[DFT-r2SCAN] NiPd2RuGe2 (0 0 1) surface (space group No. 137), 6.4 Å film: work function = 4.65 eV
[MACE-MPA-0 (machine-learned potential)] Mn2Fe3Al3 (space group Immm): lowest optical phonon at the zone centre (negative if imaginary) = 90.55 cm⁻¹